Calculated properties

F-43m AlSb(110) on Fm-3m HfO2(110) / r²SCAN+rVV10 with HSE06 band edges / valence offset (film less substrate) 4.13 eV / conduction offset (film less substrate) 0.25 eV
P-4m2 AlInP2(112) [zincblende (110)] on I-42d ZnGeAs2(110), fit 2 / r²SCAN+rVV10 with HSE06 band edges (remark: not checked against measurements) / valence offset (film less substrate) -0.77 eV / conduction offset (film less substrate) 0.40 eV
rhombohedral NaScO₂ (0001)/rhombohedral SrCN₂ (011̄2) / r²SCAN+rVV10 with HSE06 band edges / valence offset (film less substrate) -0.32 eV / conduction offset (film less substrate) 1.06 eV
orthorhombic GdGaO₃ (100)/cubic Na₂Te (110) / r²SCAN+rVV10 with HSE06 band edges (remark: 4f levels left out) / valence offset (film less substrate) -2.35 eV / conduction offset (film less substrate) 0.76 eV
tetragonal MgSiAs₂ (100)/tetragonal MgGeAs₂ (100), coincidence cell 3 / HSE06 (remark: not checked against measurements) / valence offset (film less substrate) -0.19 eV / conduction offset (film less substrate) 0.03 eV
tetragonal InGaP₂ (001) [zincblende (100)]/cubic CuBr (100), coincidence cell 2 / r²SCAN+rVV10 (remark: not checked against measurements) / valence offset (film less substrate) -0.98 eV / conduction offset (film less substrate) -0.47 eV
cubic CeO₂ (110)/cubic KTaO₃ (110) / r²SCAN+rVV10 with HSE06 band edges / valence offset (film less substrate) 1.25 eV / conduction offset (film less substrate) 1.30 eV
tetragonal AgInS₂ (110)/tetragonal AgGaSe₂ (110), coincidence cell 2 / HSE06 (remark: not checked against measurements) / valence offset (film less substrate) -0.32 eV / conduction offset (film less substrate) -0.27 eV
cubic GeTe (111)/orthorhombic BiF₃ (100) / r²SCAN+rVV10 with HSE06 band edges / valence offset (film less substrate) 4.58 eV
orthorhombic RuAs₂ (010)/cubic SiGe (110) / r²SCAN+rVV10 with HSE06 band edges / valence offset (film less substrate) -0.94 eV / conduction offset (film less substrate) -0.95 eV
I4/mmm Cs2HgO2(110) on Cmc21 Bi2GeO5(100) / r²SCAN+rVV10 with HSE06 band edges / valence offset (film less substrate) 0.50 eV
cubic ScNiBi (110)/cubic Mg₂Si (110) / r²SCAN+rVV10 with HSE06 band edges / valence offset (film less substrate) 0.68 eV / conduction offset (film less substrate) 0.35 eV
tetragonal RuIn₃ (101)/monoclinic ZrS₃ (001) / r²SCAN+rVV10 with HSE06 band edges / valence offset (film less substrate) 1.39 eV / conduction offset (film less substrate) -0.02 eV
4H SiC (101̄0)/tetragonal ZnF₂ (110) / r²SCAN+rVV10 with HSE06 band edges / valence offset (film less substrate) 3.24 eV / conduction offset (film less substrate) 0.23 eV
P312 SrGeTeO6(11-20) on P42/mnm TiO2(101) / r²SCAN+rVV10 with HSE06 band edges / valence offset (film less substrate) -1.68 eV / conduction offset (film less substrate) 0.19 eV
monoclinic SrBiO₃ (101̄)/monoclinic As₂Se₃ (010) / r²SCAN+rVV10 with HSE06 band edges / valence offset (film less substrate) -0.18 eV / conduction offset (film less substrate) -1.06 eV